Within ωB97M-V//ωB97X-D3(BJ), gaseous Ge(MeCp)2 (name: bis(methylcyclopentadienyl)germanium) is found to have a C 2p AO contribution to the ionized MO (vertical ionization) of 95 % and a root-mean-square (RMS) radius of the orbital from which the electron is removed in vertical ionization of 2.7 Å.
gaseous NbF5(py) (name: pentafluoro(pyridine)niobium) was studied in ωB97M-V//ωB97X-D3(BJ), where its C 2p AO contribution to the ionized MO (vertical ionization) equals 97 % and its root-mean-square (RMS) radius of the orbital from which the electron is removed in vertical ionization equals 1.7 Å.